Computed values

* bare W(110), reaction Hf(NMe2)4 → C8H23HfN4* + H* (by C-H scission; Hf(NMe2)4 = tetrakis(dimethylamido)hafnium) at a full inhibitor layer of CF3C2H4SH (bound by CF3C2H4SH → C3H4SF3* + ½ H2; 6.1 per nm²), 1.48 nm² cell, gas at 10 Pa: transition-state theory on optB88-vdW//r2SCAN+rVV10 (remark: not checked against measurements; from a constrained structure, not a true saddle; with estimated vibrations) activation energy of the reaction from the adsorbed state, from the local Arrhenius slope at 250 °C 8.10 eV, log10[k(250 °C)/s⁻¹] for the adsorbed precursor state reacting -69.6, log10 of the probability of reaction per gas-surface collision at 250 °C -81.7
* bare Ru(0001) surface, reaction Ru(tmm)(CO)3 → Ru(tmm)(CO)2* + CO* (Ru(tmm)(CO)3 = tricarbonyl(trimethylenemethane)ruthenium) at a full inhibitor layer of 1,2-ethanedithiol (bound by ethanedithiol → C2H5S2* + ½ H2; 3.2 per nm²), 1.57 nm² periodic slab, gas held at 10 Pa: transition-state theory on r2SCAN+rVV10 (remark: not checked against measurements; from a constrained structure, not a true saddle; the inhibitors move aside, over an unknown barrier; the top may be a constrained point on the way into the layer; with estimated vibrations) activation energy of the reaction from the adsorbed state, from the local Arrhenius slope at 250 °C 0.15 eV, log10 of the first-order pre-exponential factor for reaction of the adsorbed species in s⁻¹ at 250 °C 12.8, log10[k(250 °C)/s⁻¹] for the adsorbed precursor state reacting 11.4, log10(k_−1/s⁻¹) for the reverse step at 250 °C 3.5, log10 of the forward rate per site in s⁻¹ at 250 °C, ignoring the reverse reaction 1.6
* amorphous HfO2 with 6.7 OH per nm², carrying the product of Mo(CO)6 → Mo(CO)5* + CO, reaction Mo(CO)5* + H2 → Mo(CO)4(H2)* + CO, 1.19 nm² cell, gas at 10 Pa: transition-state theory on rev-vdW-DF2//r2SCAN+rVV10 (remark: not checked against measurements; one patch of a glass that a learned potential made; the ligand could probably leave far faster unaided) activation energy of the reaction from the adsorbed state, from the local Arrhenius slope at 250 °C 1.26 eV, log10[k(250 °C)/s⁻¹] for the adsorbed precursor state reacting 3.3, log10(k_−1/s⁻¹) for the reverse step at 250 °C 11.9, log10 of the probability of reaction per gas-surface collision at 250 °C -10.1
* bare TiN(100) surface, reaction Ru(EtCp)2 → C14H17Ru* + H* (by C-H scission, on the surface's metal atoms; Ru(EtCp)2 = bis(ethylcyclopentadienyl)ruthenium) at a full inhibitor layer of octylphosphonic acid (bound by OctPO3H2 → PC8H18O3* + ½ H2; 5.0 per nm²), less one molecule per cell,, 1.78 nm² periodic slab, gas held at 10 Pa: transition-state theory on rev-vdW-DF2//r2SCAN+rVV10 (remark: not checked against measurements; a lower path may exist; from a constrained structure, not a true saddle; its electronic state is in doubt; with estimated vibrations) activation energy of the reaction from the adsorbed state, from the local Arrhenius slope at 250 °C 3.56 eV, log10[k(250 °C)/s⁻¹] for the adsorbed precursor state reacting -20.8